Task: estimate the DFT-PBE result for Mg3SSeTe in P3m1.
Answer: formation energy -1.14 eV/atom

Q: What does PET-OMAD-S (machine-learned potential) give for ZrSiC2 in R3m?
A: The formation energy is 0.04 eV/atom.

Task: estimate the PBE+U result for CoNiW2O8 in C2/m.
Answer: formation energy -1.89 eV/atom

Task: estimate the DFT-PBEsol result for ScYAlN3 in P3m1.
Answer: formation energy -1.39 eV/atom